At the ωB97M-V//ωB97X-D3(BJ) level, the gas-phase electron-impact dissociative ionization Al(allyl) + e⁻ → allyl⁺ + Al + 2e⁻ (remark: not checked against measurements) shows a minimum energy thermochemically required for the reaction at 0 K of 10.76 eV.
At the rev-vdW-DF2 level, CH$_2$OH(ads) → CH$_2$(ads) + OH(ads) on IrSi(011) with Si termination, axes b < a < c (remark: not checked against measurements) shows a ΔE$_{rxn}$ (species adsorbed separately) of -1.34 eV.